Calculated properties

Within DFT (r2SCAN), a randomly mixed alloy of ZrFe₀.₂₅Co₀.₇₅Si (space group No. 62) is found to have a formation energy of -0.8 eV/atom.

A vacancy on the aluminum sublattice (VAl) in ordered Sc₀.₁₂₅Al₀.₈₇₅N (space group No. 8) (site 2a at 0.51 0 0.01) was studied in r2SCAN with HSE06 band edges (remark: further charges may be stable), where its zero phonon line (electron capture at charge -2) equals 2.35 eV, its relaxation energy (electron capture at charge -2) equals 0.73 eV, its mean phonon energy (electron capture at charge -2) equals 77 meV, its lower bound on the Huang Rhys factor (electron capture at charge -2) equals 9.5, its classical barrier to nonradiative capture (electron capture at charge -2) equals 0.91 eV and its emission peak if radiative (electron capture at charge -2) equals 1.63 eV.

The (001) surface plane of dysprosium orthotantalate (space group No. 13) (top layer O, then O and DyTa, from the bulk band edges) was studied in DFT (r2SCAN) (remark: 4f levels left out), where its ionization potential equals 7.9 eV.

Within DFT (r2SCAN), a self-trapped electron in monoclinic Cu2SiS3 (space group Cc) is found to have a trapping energy of 0.06 eV, a level below conduction band of 0.70 eV and a distortion energy of 0.64 eV.

The phosphorus-hydrogen pair (P_Si–Hᵢ) in disilicon dinitride oxide (space group No. 36) was studied in hybrid DFT (HSE06) (remark: some electrons of P_Si–H_i(-4) may be the host's own; P_Si–H_i(-4) may not be converged; the host may rearrange around P_Si–H_i(-4); shallow levels aren't counted), where its lowest stable charge equals -4 e.

A vacancy on the strontium sublattice (VSr) in beta-strontium carbodiimide (in the growth that favours it most) was studied in r2SCAN with HSE06 band edges (remark: further charges may be stable), where its formation energy with Fermi level in mid gap equals 3.97 eV.

Within DFT (r2SCAN), the (101) surface of D022 TaPd3 (space group I4/mmm) (ending in Pd over Ta and, on the other side, ending in Pd over Pd and Ta) is found to have a mean surface energy of 2.37 J/m² and a mean tensile surface stress averaged over directions of 2.8 N/m.

The (101) surface plane of Cs₂MgCl₄ (space group No. 62) (top layer a half-occupied layer of Cl, then a half-occupied layer of Cl and CsMg) was studied in r2SCAN+rVV10, where its filled surface states above valence top equals 0.73 eV and its tensile surface stress averaged over directions equals -0.1 N/m.